At the r²SCAN+rVV10 level, FeGa3O6 (P-6m2) shows a shear modulus of 77 GPa and an elastic modulus (E) of 206 GPa.
At the DFT (PBEsol) level, Ti6MnSb (Pm-3) shows a shear modulus of 45 GPa and an elastic modulus (E) of 119 GPa.
At the r²SCAN+U level, YV2O5 (P21/c) shows a shear modulus of 80 GPa and an elastic modulus (E) of 208 GPa.
At the DFT (r2SCAN) level, RbKLiAlH6 (R-3m) shows a shear modulus of 21 GPa and an elastic modulus (E) of 51 GPa.
At the DFT (r2SCAN) level, Co5Pt (R32) shows a shear modulus of 86 GPa and an elastic modulus (E) of 228 GPa.
At the r²SCAN+U level, Lu2CuFeO5 (P31m) shows a shear modulus of 47 GPa and an elastic modulus (E) of 129 GPa.
At the r²SCAN+U level, Mn2MoF7 (P21) shows a shear modulus of 17 GPa and an elastic modulus (E) of 44 GPa.
According to r²SCAN+U, SrErCuFeO5 (P4mm) has a shear modulus of 67 GPa and an elastic modulus (E) of 172 GPa.
At the DFT (PBEsol) level, MnMoN (Pmn21) shows a shear modulus of 117 GPa and an elastic modulus (E) of 303 GPa.
At the r²SCAN+rVV10 level, Sc2CHF (P3m1) shows a shear modulus of 85 GPa and an elastic modulus (E) of 208 GPa.
According to r²SCAN+rVV10, Ga4SnSb2Te (I-42m) has a shear modulus of 31 GPa and an elastic modulus (E) of 76 GPa.
At the DFT (r2SCAN) level, TaPtCu (Imm2) shows a shear modulus of 93 GPa and an elastic modulus (E) of 247 GPa.